Computed values

According to r2SCAN+SOC, an YRu2P2(100) slab [#139] (10.0 Å slab) has a density of states within about 0.2 eV of the Fermi level of 0.456 states/eV per atom.